Sn2Cu3Ag3 in Pm, no. 6, Au atom occupying an Ag lattice site (Au_Ag) (site 3 of 3), 1 in 12 by DFT (PBEsol) → lattice parameter along the a axis 4.886 Å, lattice constant b 4.431 Å, unit-cell parameter c 5.959 Å, average of the 12 shortest interatomic distances from the doping site 2.886 Å, relative change in volume per atom 0.064 %